Simulation summary

| Formula | Symmetry | Functional | Bulk modulus [GPa] |
|---|---|---|---|
| antiperovskite La3InN | Pm-3m | PBEsol | 72 |